Calculated properties

Ba2BiO6Ta [R-3], Ru dopant on a Ta site, 1 in 4 | DFT (LDA) (remark: doubtful: it includes the strain energy of another functional's geometry) | substitution energy 7.56 eV
Nb2Pd9Pt [P4/mmm], In dopant on a Pd site (site 3 of 4), 1 in 18 | PET-OMAD-S (machine-learned potential) | substitution energy 1.25 eV
Cd4HgS4Se [P1], Sb dopant on a S site (site 4 of 4), 1 in 16 | hybrid DFT (HSE06) (remark: doubtful: it includes the strain energy of another functional's geometry) | substitution energy 2.36 eV
SiGe [R3], Al substituting for Ge (next to 2 Ge and 2 Si), 1 in 16 | optB88-vdW (remark: doubtful: it includes the strain energy of another functional's geometry) | substitution energy -0.16 eV
Ba2BiO6Sb [C2/m], Ge dopant on a Bi site, 1 in 4 | r²SCAN+rVV10 | substitution energy 0.84 eV
Ni [Fm-3m], Re substitutional, 1 in 27 | OFR2 (remark: doubtful: it includes the strain energy of another functional's geometry) | substitution energy 0.28 eV
SbSc5Te4 [I4/m], S dopant on a Te site, 1 in 12 | DFT (LDA) (remark: doubtful: it includes the strain energy of another functional's geometry) | substitution energy -1.99 eV
InNTi3 [R-3m], Bi dopant on a Ti site, 1 in 21 | MACE-MPA-0+D3(BJ) (machine-learned potential) | substitution energy 3.62 eV
4H-CSi [P63mc], Au dopant on a Si site (site 2 of 2), 1 in 16 | LAK (remark: doubtful: it includes the strain energy of another functional's geometry) | substitution energy 6.50 eV
W3MoSe4Te4 [P-6m2], Ta substituting for Mo, 1 in 4 | rev-vdW-DF2 (remark: doubtful: it includes the strain energy of another functional's geometry) | substitution energy -0.91 eV
CSc2 [P-3m1], Ir dopant on a Sc site, 1 in 18 | DFT (r2SCAN) | substitution energy 0.62 eV
Sc8C3NS3 [R-3m], In substituting for Sc (6-fold site), 1 in 16 | DFT (PBEsol) | substitution energy 3.98 eV